compound; symmetry; system; functional; remark; result
ordered Sc0.25Ga0.25Al0.5N; P-42m, No. 111; -1.5% uniaxial strain along [001]; WC; -; average volume per atom 11.7 Å^3/atom
CGe12Si3; P3m1; -; HISS; -; density of states N(E) averaged over approximately E_F ± 0.4 eV 0.027 states/eV per atom
IrLuSi3; I4mm, No. 107; -; HSE12s; -; computed electronic band gap 0.00 eV
NiAu2Ba; R-3m, No. 166; -; r²SCAN; -; "density 10.17 g cm⁻³; mean distance to the closest neighbouring atom 2.799 Å; cell parameter a 4.473 Å; c-axis length 16.67 Å; average of the 6 shortest interatomic distances from the Au site 2.708 Å"
ordered Rb0.5K0.5HCl2; I422, No. 97; -; r2SCAN+D4; doubtful; directionally averaged hole effective mass (harmonic mean) 1.493 m0
InSc2N3; I4/mmm, No. 139; at 20 GPa; r²SCAN; without LO-TO splitting; ω_max(Γ) 642 1/cm
NiRuW2; Pmm2, No. 25; -; HSE; without LO-TO splitting; ω_max(Γ) 240 1/cm
YLiS2; I41/amd, No. 141; -; r²SCAN; -; formation energy -2.15 eV atom⁻¹